Simulation summary

Task: estimate the PBE0-D3(BJ)//ωB97X-D3(BJ) result for the gas-phase dissociation Cu(Me-amd)2 → Cu(Me-amd) + Me-amd (Me-amd: N,N'-dimethylacetamidinato) (remark: not checked against measurements).
Answer: BDE at 0 K 2.93 eV

Task: estimate the RPBE result for rhodium (Rh) (Fm3̄m) (under uniaxial tension along [221], all other stress components relaxed) (remark: the same calculation in r2SCAN missed its lab check; in r2SCAN an instability sets in before the peak).
Answer: theoretical tensile strength, taken at the first true-stress peak 21.2 GPa

Task: estimate the PBEsol on HSE06 geometries result for O on N's site next to O on N's site in h-BN (P63/mmc) (at the measured lattice, charge +1, spin 1/2, about Cs symmetry, nucleus: N with 3 B at 1.45 Å, 3.88 Å from the atom with the most spin, mean of 2 alike).
Answer: ¹⁴N isotropic hyperfine coupling constant 1.01 MHz, dipolar hyperfine coupling T of ¹⁴N (A∥ = A_iso + 2T) 0.17 MHz, e²Qq/h (¹⁴N) -0.13 MHz and Voronoi spin population of the atom 0.003 electrons

Task: estimate the HSE06 on r2SCAN geometries result for a Ga atom (neighbours O at 1.94, 1.95, 1.99 and 2.06 Å; H at 1.61 Å; nearest metal Ga at 2.77 Å; 1.61 Å from the defect) at interstitial H (charge -1; as H on metal; nearest metals Ga at 1.6 Å, Zn at 2.1 Å, Ga at 2.3 Å, Ga at 2.9 Å and Ga at 3.1 Å) in amorphous ternary oxide containing gallium and zinc in a mole ratio of 2 to 1 (remark: such values missed their lab check; a learned potential made the glass; usually not the lowest form at this charge; includes a lasting rearrangement of the glass).
Answer: nuclear quadrupole coupling constant C_Q of ⁷¹Ga 36.9 MHz and asymmetry η_Q of the quadrupole coupling tensor 0.66

Q: What does ωB97X-D3(BJ) give for the product complex of the gas-phase ligand exchange WO2Cl2 + GeH4 → WH(O)2Cl + GeH3Cl (singlet)?
A: The r_W–Cl (bond cleaved in the reaction) is 2.86 angstrom, the W-Cl Mayer bond order (bond broken by the reaction) is 0.24, the r_Ge–H (bond cleaved in the reaction) is 4.36 angstrom, the Ge-H Mayer bond order (bond broken by the reaction) is 0.00, the tungsten–hydrogen distance for the bond that the reaction forms is 1.72 angstrom and the MBO of the W–H bond that forms in the reaction is 0.96.

Task: estimate the HSE06 on r2SCAN geometries result for an O atom (bonded to 2 In and 2 Zn; 3.37 Å from the defect) at an O vacancy (charge +2; the missing O was bonded to 2 In and 1 Zn; nearest metals Zn at 2.1 Å, In at 2.4 Å, In at 2.8 Å, Zn at 3.1 Å and Zn at 3.1 Å) in a-InGaZnO (In:Ga:Zn = 2:1:3) (remark: such values missed their lab check; a learned potential made the glass; includes a lasting rearrangement of the glass).
Answer: ¹⁷O quadrupole coupling C_Q (eQV_zz/h) -3.03 MHz

Q: What does r2SCAN ΔSCF on r2SCAN+rVV10 geometries give for a C atom (in a molecule with no bond to the surface; bonded to 2 H, N and C) of intact adsorbed (3-aminopropyl)triethoxysilane on low-cristobalite SiO₂ (101) facet carrying trimethylsilyloxy groups at 2.4/nm² and OH at 2.4/nm² (at a coverage of 0.61/nm²) (remark: its lab check passed, but had no case like this; one of several forms of this termination)?
A: The C 1s BE (vs. E_vac of the adsorbate-free surface, one-point calibration to experiment) is 290.44 eV.

Task: estimate the DFT-r2SCAN result for a Si dangling bond (backed by three N) with the Si replaced by Sb, near the interface of Si₃N₄ on the polar faces of Al₀.₂₅Ga₀.₇₅N (a-Si₃N₄/Al₀.₂₅Ga₀.₇₅N(0001̄) N-face, interface 2, 5.1 Å into the a-Si₃N₄) (remark: one site in one model; one charge is only metastable; the same calculation in HSE06 missed its lab check).
Answer: ε(-1/-2) − E_VBM, Al₀.₂₅Ga₀.₇₅N 3.04 eV

Task: estimate the HISS result for C on O's site in monoclinic ZrO2 (P21/c) (on the O site with 3 Zr neighbours at a mean 2.09 Å, net spin 1 μB at charge +5 and 0 μB at charge +4, in a metastable form at charge +5) (remark: it has rearranged away from the named sites; one charge is never the lowest (negative U); such values missed their lab check).
Answer: vertical photoluminescence energy for electron capture at charge +5 2.31 eV

Task: estimate the r2SCAN+rVV10 result for orthorhombic (oIII, Pca2_1) HfO₂ with 3.12% of its oxygen sites left vacant without charge compensation ((001) orientation, +2% equibiaxial strain, Hf₃₂O₆₂ simulation cell, homogeneous P reversal via Pbcm, O traversing the metal-ion planes).
Answer: transition-state cell volume normalised by the number of cation sites 32.40 Å³ and calculated band-gap energy (at the transition state) 1.89 eV

Task: estimate the PBEsol on rescaled r2SCAN geometries result for a freestanding (001) thin film (t = 2.85 nm) of tantalum phosphide (TaP) (I4₁md) (thickness: 20 atomic layers, termination: asymmetric (Ta on top), temperature: 300 K, transport axis: in-plane <100> with the higher conductance) (remark: not checked against measurements; functionals differ widely on its moments).
Answer: ballistic electrical conductance per unit width with a rigid -0.2 eV shift of the Fermi level 15.5 G₀/nm, ballistic electrical conductance per unit width with a rigid -0.1 eV shift of the Fermi level 15.2 G₀/nm, ballistic electrical conductance per unit width with a rigid +0.1 eV shift of the Fermi level 9.79 G₀/nm and ballistic electrical conductance per unit width with a rigid +0.2 eV shift of the Fermi level 8.11 G₀/nm

Q: What does ωB97M-V//r2SCAN+rVV10 give for acetic acid adsorbed on AlN(0001), with OH on three in four of the top Al atoms and H2O on the rest (coverage 1.00 × 10¹⁴ cm⁻², molecular state) (remark: not checked against measurements; the slab has an unscreened polarization field; the surface is metastable, as it has a lower form; at best metastable, as a reacted form is lower in r2SCAN+rVV10)?
A: The binding energy to the surface (negative if bound) is -0.80 eV.